Calculated properties

| Crystal | Symmetry | Theory | Result |
|---|---|---|---|
| CaTa4O11 | P6322 | DFT (r2SCAN) | elastic constant (C11) 242 GPa; elastic constant (C12) 196 GPa; elastic constant (C13) 111 GPa; elastic constant (C33) 385 GPa; elastic constant (C44) 90.9 GPa |
| SrSc₂Se₄ | P2/m | r2SCAN+SOC | valence spin splitting 0.00 meV; valence spin splitting coefficient α 0.00 eV Å; conduction spin splitting 0.00 meV; conduction spin splitting coefficient α 0.00 eV Å |
| Ca2MgWO6 | C2/m | r2SCAN shifted to the HSE06 gap | refractive index at long wavelengths 2.05; electronic permittivity 4.19; refractive index at 589 nm 2.10; birefringence at long wavelengths 0.018; birefringence at 589 nm 0.020; Abbe number 26 |
| Y6P2TeSe3 | C2/m | DFT (r2SCAN) | elastic constant (C11) 168 GPa; elastic constant (C12) 29.5 GPa; elastic constant (C13) 35.0 GPa; elastic constant (C22) 143 GPa; elastic constant (C23) 65.2 GPa; elastic constant (C33) 132 GPa |
| TiNiBi | Pmma | r2SCAN+rVV10 | colour CIELAB (L*) 78; colour CIELAB (a*) 1; colour CIELAB (b*) -3; colour CIELAB (C*) 3 |
| CaP₂N₄ | Cc | r2SCAN shifted to the HSE06 gap | onset of direct absorption at 1 per μm 5.24 eV; calculated onset above band gap 0.23 eV; onset of direct absorption at 10 per μm 5.79 eV; direct absorption at 589 nm 0.00 per μm; efficiency of an ideal solar cell 0.5 μm thick by direct absorption 0.0 % |
| CsKEu2Bi2 | P4mm | hybrid DFT (HSE06) | calculated least direct gap 1.26 eV |
| Y₂TiPt₄Ge₃ | P-4m2 | DFT (r2SCAN) | energy of formation -1.0 eV per atom |